compound, method, remark, thermochemical reaction threshold ΔE(0 K) [eV]
gas-phase dissociative ionization e⁻ + Cu(NMe2) → Cu + NMe2⁺ (rearranged) + 2 e⁻, CCSD(T)//ωB97X-D3(BJ), not checked against measurements, 7.83
gas-phase dissociative ionization e⁻ + Pt(CO)2(PMe3) → Pt(CO)2 + PMe3⁺ + 2 e⁻, ωB97M-V//ωB97X-D3(BJ), not checked against measurements, 9.19